Computed values

formula; system; theory; remark; ΔE of the final state (reference: passivated site alone at q = 0 and free HF) [eV]; asymptotic reaction energy (separated reactants to separated products) [eV]
dangling bond on a silicon atom with two Si and one O nearest neighbors, in the vicinity of the interface of the Si(001)/SiO2/HfO2 stack; 0.5 Å into the Si from interface 4, the lower (001) face of Si against SiO2, total charge 0, reaction: among the atoms of Si-H + HF, a step that breaks Si-H, O-H and Hf-F and forms Si-F, Hf-H and H-H; RPBE; "one path at one site in one model; not checked against measurements"; -1.05; -1.13